Be1 Hg2 Te3 [Cm]
functional: DFT-r2SCAN
length of lattice vector a: 7.644 Å
b-axis length: 13.20 Å
lattice parameter c: 7.232 Å

Pd4 Te1 [P-42_1c]
functional: DFT-r2SCAN
length of lattice vector a: 5.450 Å
lattice parameter c: 5.780 Å
volumetric mass density: 10.70 g/cm^3
average nearest-neighbor distance: 2.597 Å
shortest interatomic distance: 2.597 Å
experiment: Pd4 Te1 (primitive cubic): density 11.4 g/cm³ (pycnometry)

Ni7GeSb2P2 [I4/mmm], Al substituting for Ge, 1 in 4
functional: DFT-r2SCAN
length of lattice vector a: 3.569 Å
lattice parameter c: 27.21 Å
⟨d⟩ from the doped site to its 12 NNs: 2.523 Å
ΔV_atom/V_atom: -0.098 %

Ge4 P4 Ru1 [P1], As_P (site 4 of 4), substituted fraction x = 1/16
functional: DFT-r2SCAN
length of lattice vector a: 5.091 Å
b-axis length: 5.793 Å
lattice parameter c: 6.353 Å
⟨d⟩ from the doped site to its 4 NNs: 2.430 Å
ΔV_atom/V_atom: 0.622 %

Ca3MgO4 [Cmmm]
functional: DFT-r2SCAN
length of lattice vector a: 6.617 Å
b-axis length: 9.348 Å
lattice parameter c: 3.309 Å
volumetric mass density: 3.384 g/cm^3
average nearest-neighbor distance: 2.301 Å
average bond length from O to its 6 closest atoms: 2.340 Å

Cu1 Mg1 P1 [P6_3/mmc], Ga_Mg, doped with 5.56% gallium
functional: DFT-r2SCAN
length of lattice vector a: 3.895 Å
lattice parameter c: 7.126 Å
⟨d⟩ from the doped site to its 12 NNs: 2.927 Å
ΔV_atom/V_atom: 0.854 %

Fe4Co3Pd [I4/mmm], Ru substituting for Co (next to 4 Co and 8 Fe), 1 in 12
functional: DFT-PBEsol
length of lattice vector a: 3.919 Å
lattice parameter c: 12.23 Å
⟨d⟩ from the doped site to its 12 NNs: 2.594 Å
ΔV_atom/V_atom: 1.331 %

Al2 Ga1 La5 [I4/mcm], Sn_Al, substituted fraction x = 1/8
functional: DFT-r2SCAN
remark: doubtful: the cells may differ in a second way, such as a distortion that only some of them made, so their differences needn't come from the stated change
length of lattice vector a: 8.580 Å
lattice parameter c: 13.17 Å